Simulation summary

C diffusion along the Σ11 (113)[1-10] symmetric tilt grain boundary in fcc Ag by RPBE (remark: the same calculation in r2SCAN missed its lab check) => energy of the substitutional C above the most stable state of C there 0.50 eV, energy of the interstitial C above the most stable state of C there 0.00 eV